Simulation summary

Ba2SrV3O9 (P-3m1) / r2SCAN+D3(BJ) (remark: doubtful: it includes the strain energy of another functional's geometry) / energy relative to the composition-weighted average of BaVO₃ and SrVO₃ in their Pm-3m forms: 2.167 meV atom⁻¹